Computed values

## reaction of MoOCl3I with HI to form MoOCl2I2 and HCl in the gas phase
ωB97X-D3(BJ) results
Mo-I distance (new bond in the first product): 2.63 Å
Mo-I Mayer bond order (new bond in the first product): 1.18
Hirshfeld charge on the Mo in the first product: 0.71 e
H-Cl distance (new bond in the second product): 1.28 Å
H-Cl Mayer bond order (new bond in the second product): 0.99